At the r2SCAN level, Hf$_2$PtGe$_2$ (space group #12) shows a nearest neighbours (Pt–Ge) of 2.45 Å and a nearest neighbours (Hf–Ge) of 2.71 Å.